Calculations on a substrate-free ZrO₂ film with a thickness of 8 cation layers, cut parallel to the (011) plane of the polar Pca21 crystal (38 Å² surface cell with 1 N on the positive face and 1 F on the negative, each in place of one O, polar along [001]) with LDA on r²SCAN+rVV10 geometries (remark: not checked against measurements; rough, as the bare film leaves this phase) yield an energy change from the bare film (per pair of charges put on the faces, taking up HF and NH3 and giving off H2O, negative if favorable) of 1.883 eV.
Calculations on a vacuum-separated HfO₂ (100) slab containing 8 cation planes and constructed from the tetragonal structure (space group P42/nmc) (hkl in the 3.6 × 3.6 × 5.2 Å cell setting, 4 H₂O/37 Å² adsorbed on each face) with one-shot HSE06 on r²SCAN+rVV10 orbitals and geometries (remark: the same calculation in r2SCAN+rVV10 missed its lab check; it may have no barrier to the lower form; rough, as the bare film leaves this phase; only metastable) yield an energy change from the bare film (per H2O taken up, negative if favorable) of -0.902 eV.
With r²SCAN on r²SCAN+rVV10 geometries, we obtain for a free-standing (111) film of 5 cation layers cut from polar orthorhombic (Pca21) Hf0.5Zr0.5O2 (polar axis c, Hf and Zr in alternate planes, at -3% biaxial strain, with 1 × (OH⁻ added on the positive face and H⁺ added on the negative face) per 43 Å² cell) (remark: not checked against measurements; rough, as the bare film leaves this phase) an energy change from the bare film (per pair of charges put on the faces, taking up H2O, negative if favorable) of -1.514 eV.